Calculated properties

When Ba8BiP4 in C2/m is calculated with r²SCAN+rVV10, the C46 is 2.6 GPa.

When p-type transport in Ba2TiSe3S in Immm is calculated with r²SCAN+SOC (remark: The undoped crystal's own electrons and holes change the coefficient by 10 μV/K or more up to 10²⁰ per cm³ at 300 K, up to 10²⁰ at 600 K and up to 10²¹ at 900 K, and the second set's often at heavier doping and lower temperature too. Those values, of which some even have their sign reversed, hang on the gap, and on giving electrons and holes the same relaxation time. r2SCAN usually makes a gap too narrow. HSE06 gives these bands a gap of 0.36 eV), the thermopower S with 1e+19 carriers/cm³ at 300 K is -16 μV K⁻¹.

When the O 1s core level of alpha-SnO in P4/nmm is calculated with DFT-HSE06, the binding energy E_B (E_F = 0) is 529.33 eV.

When Ti4Mn2In5 in P2/m is calculated with DFT-r2SCAN, the energy above the hull (EAH) is 45 meV/atom.

We ran DFT-r2SCAN on Ni8RhPt2 in C2/m and found that its V_zz(Rh) is -0.33 ×10²¹ V/m², its η of the EFG at Rh is 0.85, its V_zz(Pt) is 4.63 ×10²¹ V/m² and its η of the EFG at Pt is 0.20.

We ran r²SCAN with HSE06 band edges on a molybdenum dopant on a vanadium site in GaVO4 in C2/m (in the growth that favours it most) (remark: further charges may be stable) and found that its energy of formation for net charge +1 with the electron chemical potential at the VBM is -2.54 eV and its energy of formation for net charge 0 with the electron chemical potential at the VBM is 0.47 eV.

We ran r²SCAN+SOC on BaSrCu2S2F2 in P4mm and found that its undoped thermopower S at 900 K with relaxation time inversely proportional to the DOS is -1079 μV K⁻¹.

When BaAg2SiSe2S2 in C2 is calculated with r²SCAN+rVV10, the rms atomic displacement of silver per Cartesian direction at 298 K is 0.177 Å, the rms atomic displacement of barium per Cartesian direction at 298 K is 0.114 Å, the rms atomic displacement of silicon per Cartesian direction at 298 K is 0.098 Å, the rms atomic displacement of selenium per Cartesian direction at 298 K is 0.111 Å and the rms atomic displacement of sulfur per Cartesian direction at 298 K is 0.114 Å.

We ran r²SCAN+SOC on CrPt2Cu in P4/mmm and found that its m_orb(Pt) for M ∥ c is 0.038 μ_B.

We ran r²SCAN+rVV10 on the 197Au Mössbauer spectrum of RaAu2F12 in P-4m2 and found that its electric quadrupole splitting at the gold nucleus is -0.38 mm/s, its V_zz(Au) is -3.50 ×10²¹ V/m² and its η of the EFG at Au is 0.46.

We ran r²SCAN+SOC on p-type transport in Sr2SnO4 in P4_2/ncm (remark: The holes are so heavy that they may hop rather than move in bands, which the calculation assumes) and found that its thermopower S with 1e+18 carriers/cm³ at 300 K is 729 μV K⁻¹, its thermopower S with 1e+19 carriers/cm³ at 300 K is 531 μV K⁻¹, its thermopower S with 1e+20 carriers/cm³ at 300 K is 338 μV K⁻¹ and its thermopower S with 1e+21 carriers/cm³ at 300 K is 166 μV K⁻¹.

We ran r²SCAN with HSE06 band edges on a manganese dopant on a magnesium site in Li2MgBr4 in Cmmm (in the growth that favours it most) and found that its energy of defect formation with the Fermi level at the gap centre is 0.01 eV.